First-principles data

[PBE0-D3(BJ)] gas-phase reaction In(NEt2) → In + NEt2: In-N distance to the leaving ligand in the reactant = 2.115 Å, total Wiberg-Mayer bond order to the leaving ligand = 0.95, relaxed force constant of the bond that breaks = 201 N/m, Bader charge on the leaving ligand in the reactant = -0.59 e, electronic dissociation energy to unrelaxed fragments = 256 kJ/mol
[PBE0-D3(BJ)] gas-phase reaction InCl3(NH3) → InCl3 + NH3: In-N distance to the leaving ligand in the reactant = 2.284 Å, total Wiberg-Mayer bond order to the leaving ligand = 0.38, relaxed force constant of the bond that breaks = 100 N/m, Bader charge on the leaving ligand in the reactant = 0.15 e, electronic dissociation energy to unrelaxed fragments = 141 kJ/mol